DFT results

HSE06 run on MgZnO2 in Pmc2_1, No. 26, Ru(i), ordered phase of the alloy (remark: a lower state may be missing; less sure for a partly filled d or f shell; the host's gap may be too narrow; this method missed its lab check) finished: transition level above valence band (+4/+3) = 0.35 eV, transition level below conduction band (+4/+3) = 3.52 eV, transition level above valence band (+3/+2) = 1.11 eV, transition level below conduction band (+3/+2) = 2.76 eV, transition level above valence band (+2/0) = 3.15 eV, transition level below conduction band (+2/0) = 0.72 eV